First-principles data

DFT (r2SCAN) predicts that hexagonal IrLa2P2Pd (P-6m2, hexagonal) has a bulk elastic modulus of 120 GPa.
DFT (r2SCAN) predicts that BaCuAl6 (P4/mmm) has a bulk elastic modulus of 67 GPa.
r2SCAN+rVV10 gives Mg4Te3S (Pmm2) a bulk elastic modulus of 43 GPa.
r2SCAN+U gives triclinic CdF6V (P-1, triclinic) a bulk elastic modulus of 20 GPa.
When O5V2 (Pmmn) is measured, the bulk modulus is 50 GPa. r2SCAN+rVV10 gives monoclinic O5V2 (P2_1/c, monoclinic) a bulk elastic modulus of 34 GPa.
DFT (r2SCAN) gives hexagonal B2Rh3Sr (P6/mmm, hexagonal) a bulk elastic modulus of 197 GPa.
r2SCAN+rVV10 predicts that triclinic C10H16CaCuO10 (P-1, triclinic) has a bulk elastic modulus of 22 GPa.
DFT (r2SCAN) gives triclinic O4Pb2Si (P-1, triclinic) a bulk elastic modulus of 49 GPa.